Simulation summary

bare Ru(0001), tricarbonyl(trimethylenemethane)ruthenium adsorbed on a full inhibitor layer of methanesulfonic acid (bound by MeSO3H → CH3SO3* + ½ H2; 5.7 per nm²), less one molecule per cell,, 1.57 nm² cell | optB88-vdW//r2SCAN+rVV10 (remark: not checked against measurements) | molecular adsorption energy (negative if bound) -0.79 eV